First-principles data

Formula & Space group & Functional & Remark & Magnetic moment per atom [Bohr magnetons per atom] & measured \\
\hline
NaTaF6 & Fm-3m & GGA-PBE & - & 0.00 & - \\
SnPd2Er & Fm-3m, no. 225 & GGA-PBE & 4f moments left out & 0.00 & - \\
MnMoSi & Amm2, no. 38 & r²SCAN & - & 0.00 & - \\
Al2Th3 & P4/mbm, no. 127 & r²SCAN & the magnetic order is undecided & 0.17 & - \\
KIrF7 & R3 & r²SCAN & - & 0.33 & - \\
AlCuV & Imma, no. 74 & r²SCAN & - & 0.00 & - \\
Ru4Mn2YSi2 & I4/mmm, no. 139 & r²SCAN & - & 0.00 & - \\
Tl2PtS3 & P21/m & r²SCAN & - & 0.00 & - \\
lanthanum sulfide chloride & P21/c, no. 14 & r²SCAN & - & 0.00 & - \\
BeNaAs & P63/mmc, no. 194 & HSEsol & - & 0.00 & - \\
AlFr3Cl6 & Pbcm, no. 57 & r2SCAN+rVV10 & - & 0.00 & - \\
Pb3WO6 & P21/m & GGA-PBE & - & 0.00 & - \\
CsTl3Te4 & I422 & r2SCAN+rVV10 & - & 0.00 & - \\
Ru2NbZr & Fm-3m, no. 225 & r²SCAN & - & 0.07 & - \\
Mg2SrN2 & P-3m1, no. 164 & HSEsol & - & 0.00 & - \\
monoclinic MnSb2S4 & C2/m, no. 12 & r²SCAN & - & 0.00 & - \\
V2FeAg2RbO8 & P-3, no. 147 & r2SCAN+U & - & 0.00 & - \\
Mg2Sb4Te5 & R-3m, no. 166 & GGA-PBE & - & 0.00 & - \\
Cs3MoF6 & P21/c & GGA-PBE & - & 0.00 & - \\
FeGaO2(OH)2 & Fdd2 & r2SCAN+U & - & 0.00 & - \\
Cd4Ag2Gd & I4/mmm, no. 139 & r²SCAN & - & 0.00 & - \\
monoclinic Cr3Te4 & - & GGA-PBE & - & 1.43 & saturation moment per atom 0.857 μB (approximate, printed per Cr atom) \\
CoHf & Pnma, no. 62 & r²SCAN & - & 0.00 & - \\
FeNiCs2O4 & P2221, no. 17 & r2SCAN+U & - & 0.00 & - \\
Pb2Pt & Pa-3, no. 205 & r²SCAN & - & 0.00 & - \\
Au5Mg2 & C2/m, no. 12 & r²SCAN & - & 0.00 & - \\
Na2SiN2 & Ibam, no. 72 & HSE & - & 0.00 & - \\
ZnPdYb & Pnma, no. 62 & r²SCAN & - & 0.00 & - \\
Ta3BN & Pnma, no. 62 & r²SCAN & - & 0.00 & - \\
BiAs2Te3I3 & P31m & r2SCAN+rVV10 & - & 0.00 & - \\
Al4PtNi & P4/mmm, no. 123 & r²SCAN & - & 0.00 & - \\
graţianite (MnBi2S4) & - & r2SCAN+rVV10 & - & 0.00 & - \\